1. hexagonal Ru (space group P6$_3$/mmc, no. 194), suspended (0001)-oriented film, 0.43 nm in thickness,, thickness of 2 atomic planes: r2SCAN optimized spacing between layers 1 and 2, counted from the top surface 1.978 angstrom
2. hexagonal C1 W1 (space group P$\bar{6}$m2, no. 187), suspended (0001)-oriented film, 1.28 nm in thickness,, 9-atomic-layer slab with two W-terminated surfaces: r2SCAN optimized spacing between layers 1 and 2, counted from the top surface 1.355 angstrom, optimized spacing between layers 2 and 3, counted from the top surface 1.443 angstrom, optimized spacing between layers 3 and 4, counted from the top surface 1.416 angstrom
3. Ir (space group Fm-3m), free-standing 1.78 nm thick (111) film, 8 atomic layers: r2SCAN optimized spacing between layers 1 and 2, counted from the top surface 2.173 angstrom, optimized spacing between layers 2 and 3, counted from the top surface 2.210 angstrom, optimized spacing between layers 3 and 4, counted from the top surface 2.236 angstrom
4. cubic W (space group Im$\bar{3}$m, no. 229), suspended (110)-oriented film, 0.67 nm in thickness,, 3 atomic layers thick, top surface covered by an ordered oxygen overlayer at 7 atoms nm⁻²: r2SCAN optimized spacing between layers 1 and 2, counted from the top surface 2.211 angstrom, optimized spacing between layers 2 and 3, counted from the top surface 2.179 angstrom